ωB97M-V//ωB97X-D3(BJ) run on gaseous Cr(CO)4(NCMe), name: (acetonitrile)tetracarbonylchromium finished: Cr 3d share of the extra electron's orbital in the rearranged anion = 58 %, C 2p share of the extra electron's orbital in the rearranged anion = 18 %, O 2p share of the extra electron's orbital in the rearranged anion = 9 %, C 2s share of the extra electron's orbital in the rearranged anion = 5 %, N 2p share of the extra electron's orbital in the rearranged anion = 4 %, root-mean-square radius of the extra electron's orbital in the rearranged anion = 1.6 Å